Calculated properties

PET-MAD, on structures that it relaxed and DFT didn't run on (100) GaTa4Te4Se4 surface (F-43m) (remark: on (100), O next to Ta, H to Te) finished: MLIP activation barrier Ea for H2O dissociation from the gas phase at MLIP-optimized geometries = 0.56 eV, dissociation barrier of adsorbed H2O (MLIP, on MLIP-relaxed structures) = 1.33 eV, H2O dissociation TS energy from a machine-learning potential on structures it optimized = 0.56 eV, co-adsorption energy of neighbouring H2O fragments from a machine-learning interatomic potential at its own optimised geometries = -0.13 eV
PET-MAD, on structures that it relaxed and DFT didn't run on (010) Y2Ni2Bi surface (Cmmm) (remark: on (010), with the saddle 0.47 eV below the gas) finished: MLIP activation barrier Ea for H2O dissociation from the gas phase at MLIP-optimized geometries = 0.00 eV
PET-MAD, on structures that it relaxed and DFT didn't run on Bi2O2Te (I4/mmm), (100) surface (remark: on (100), O next to Bi, H to Te) finished: MLIP activation barrier Ea for H2O dissociation from the gas phase at MLIP-optimized geometries = 0.52 eV, dissociation barrier of adsorbed H2O (MLIP, on MLIP-relaxed structures) = 1.30 eV, H2O dissociation TS energy from a machine-learning potential on structures it optimized = 0.518 eV, co-adsorption energy of neighbouring H2O fragments from a machine-learning interatomic potential at its own optimised geometries = 0.42 eV
PET-MAD, on structures that it relaxed and DFT didn't run on (11-20) Sc3Cu2Ga surface (P-3m1) (remark: on (11−20), with the saddle 0.99 eV below the gas) finished: MLIP activation barrier Ea for H2O dissociation from the gas phase at MLIP-optimized geometries = 0.00 eV